[HSE06] Mg3BN3 [P63/mmc, No. 194], point defect Ru_Mg (4-fold site), 1 in every 18 substituted (remark: doubtful): computed widest gap near the Fermi level = 1.795 eV
[HSE06] Sr2AuO2Cl [R-3m, No. 166]: volume = 22.3 Å³ per atom